Computed values

compound, space group, functional, remark, energy of mixing from PtZn8 and PtAg8 in the I4/mmm structure [meV/atom]
Ag4 Pt1 Zn4, "Cm, monoclinic", PET-OMat-S (machine-learned potential), doubtful: the cell and its end members may not have kept one structure, -52.48